Simulation summary

compound; space group; system; method; remark; result
ordered Mg0.25Zn0.75S; P-43m; zinc-site lithium, under the most favorable growth conditions for the defect; r2SCAN with HSE06 band edges; further charges may be stable; "formation energy with Fermi level at valence band top (charge +1) 1.58 eV; formation energy with Fermi level at valence band top (charge 0) 1.27 eV; formation energy with Fermi level at valence band top (charge -1) 1.77 eV"
CaSi(BO3)2; R-3; boron vacancy, under the most favorable growth conditions for the defect; r2SCAN with HSE06 band edges; -; formation energy with Fermi level at valence band top (charge -3) 15.60 eV